HSE06 ΔSCF on r²SCAN geometries predicts that an O atom (neighbours Ga at 1.84 Å (which has 4 O), Zn at 1.92 Å (5 O), Zn at 2.02 Å (4 O), Zn at 2.18 Å (4 O)) in amorphous Ga-Zn-O with Ga:Zn = 2:1 (no defects, quench #6) (remark: not checked against measurements; a learned potential made the glass) has a ΔBE(O 1s) relative to the O mean in the defect-free film of -0.31 eV.
PBE0-D3(BJ)//ωB97X-D3(BJ) gives the gas-phase oxidative addition Ru(cod)(CO)2 + CH3CH2I → Ru(C2H5)(cod)I(CO)2 (cod: 1,5-cyclooctadiene) (remark: the same calculation in ωB97M-V missed its lab check on transition metals' reaction enthalpies) a ΔH_rxn at 298 K of -133.0 kJ/mol.